Simulation summary

ScAgZnAl in F-43m was studied in r²SCAN, where its volume per atom equals 17 Å³ per atom. Within GGA-PBEsol, Co substituting for Cu in CaCu2O2 in I41/amd (25% Co) is found to have a total spin magnetic moment of the cell of 2 μB and a maximum spin magnetic moment on a single atom of 1.651 μB. Si_Sn in Ag2Sn in C2/m (substitution level 1/12) was studied in r²SCAN, where its substitutional energy equals 0.8 eV. Within r2SCAN+rVV10, Va_Rh⁰ in VRhSb in F-43m (24 atoms per supercell) is found to have an electronic DOS in a window of about ±0.4 eV centered on the Fermi energy of 0.484 states/eV per atom, a spin polarization P close to the Fermi level of 57.06 %, a total spin magnetic moment of the cell of 8.995 μB and a maximum spin magnetic moment on a single atom of 2.352 μB. Cl substituting for I (site 2 of 3) in La6Ge3I5 in P-1 (1 in 10) was studied in r2SCAN+D3(BJ)-ATM (remark: doubtful: it includes the strain energy of another functional's geometry), where its substitutional energy equals -0.8 eV. A neutral Nb vacancy (site 4 of 5) in Nb11W in Immm (36-atom cell) was studied in HSE, where its electronic DOS in a window of about ±0.4 eV centered on the Fermi energy equals 1.044 states/eV per atom. Within r²SCAN, a sheet of Sn5S6Se4 is found to have a lattice constant a of 3.742 Å, a unit-cell edge length b of 32.32 Å and a thickness d from the bottommost to the topmost atom of 3.221 Å. Within HSE, the (10-10) surface of YbPdPb in P-62m (13.5 Å film) is found to have a calculated energy band gap of 0.0 eV. A sheet of SbBO3 in P-1 (2 layers) was studied in r2SCAN+D3(BJ), where its conduction band minimum below the vacuum level equals 2.6 eV. Within r2SCAN+SOC, the (110) surface of MoRu2Al in P4/mmm (8.4 Å film) is found to have a work function Φ of 4.8 eV. Within HSE, a 2D form of UO2Cl is found to have a magnetic moment of 0.2 Bohr magnetons per atom. NaLi3Cu2As2 in Pm was studied in PET-MAD-S 1.6 (machine-learned potential), where its S-wave velocity of the polycrystalline material equals 2.349 km s⁻¹ and its elastic Debye temperature θ_D equals 301.8 K. V_Au⁰ in AuAgCu2 in P4/mmm (32 atoms per supercell) was studied in r²SCAN, where its electronic DOS in a window of about ±0.4 eV centered on the Fermi energy equals 0.277 states/eV per atom. Within r²SCAN, Pb_In in TlCu2InCl6 in R-3 (substitution level 1/4) is found to have a calculated largest energy gap near the Fermi level of 1.629 eV and a calculated energy gap between occupied and unoccupied states of 0.000 eV. Within PET-OMAD-S (machine-learned potential), As_Pd⁰ in Ba2Pd6GeAs in R-3m (relative to the pure elements, supercell of 30 atoms) is found to have a formation energy E_f of 0.4 eV. Ba3Au3In6SiGe2 in Fmm2 was studied in GGA-PBEsol, where its enthalpy of formation equals -0.5 eV atom⁻¹.